First-principles data

1. europium gold arsenide (EuAuAs) (P63/mmc), (11-20)-oriented surface, 8.8 Å film: PBEsol magnetic moment 2.3 μB per atom